{"compound": "B8BaIrLa3Ru7", "space_group": "P-1", "method": "r²SCAN", "surface energy γ of the lowest-energy face in its most stable termination [J/m²]": 0.82, "work function ϕ of the energetically favoured termination of the easiest-to-form crystal face [eV]": 1.96}